Simulation summary

Task: estimate the PET-MAD-S 1.6+D3(BJ) (machine-learned potential) result for ordered Sn0.5Ge0.5S0.5Se1.5 (space group Pm).
Answer: energy of formation -0.32 eV per atom